RbK3Np2Te6 (space group C2/m, monoclinic) / r2SCAN+rVV10 shifted to the HSE06 gap / n at 589 nm along the indicatrix axis 4° from the crystallographic c axis: 2.45 / real part of the refractive index at 589 nm with the electric field 24° off the a axis: 2.80 / refractive index at 589 nm for light polarized at 17° to b: 2.97
CaHgGa2Cl8 (space group R-3) / r2SCAN+rVV10 shifted to the HSE06 gap / ordinary-ray index of refraction at a wavelength of 589 nm: 1.83 / refractive index for 589 nm light polarised parallel to the c-axis: 1.86
BaCuAs2O7 (space group P21/c, monoclinic) / r2SCAN shifted to the HSE06 gap / principal refractive index at 589 nm (axis close to the bc-plane normal): 1.72 / refractive index along the b axis at 589 nm: 1.77 / n at 589 nm along the indicatrix axis 4° from the crystallographic c axis: 1.77
NaNbN2 (space group R-3m, rhombohedral) / r2SCAN shifted to the HSE06 gap / ordinary-ray index of refraction at a wavelength of 589 nm: 3.93 / refractive index for 589 nm light polarised parallel to the c-axis: 2.63